| compound | system | theory | remark | EB(Co 2p3/2) − EB(substrate Co 2p3/2) [eV] |
|---|---|---|---|---|
| clean Co(0001) | surface Co atom (bonded to 9 Co, and to C of the adsorbate; 0.1 Å above the adsorbate-free surface's top heavy atom; one of 3 alike) beside the adsorbed product of the step GaMe3 → GaMe2* + Me*, adsorbed at an areal density of 1.19/nm² | PBEsol ΔSCF on r2SCAN+rVV10 geometries | its lab check passed, but had no case like this; the product may have lower forms; about the mean of a spin-split line | -0.15 |